At the GGA-PBE level, orthorhombic Mn₅Fe₅Si₂C₂ [Cmcm] shows a calculated gap between occupied and unoccupied bands at the sampled k-points (may overestimate the band gap, reported as 0 below 0.1 eV) of 0.00 eV.